Computed values

Formula  System  Method  Remark  Energy change of the reaction (products minus reactants) [eV]
near-interface As dangling bond backed by Al, Ga and In (one each) in an Al2O3 on As-terminated In0.5Ga0.5As(001) stack  1.1 Å into the In0.5Ga0.5As from interface 1, the upper As-terminated (001) face of In0.5Ga0.5As against Al2O3, total charge 0, reaction: As• + H2 → As-H + H  LC-ωPBE  one path at one site in one model; the released atom ends up bonded, not free; not checked against measurements  -0.59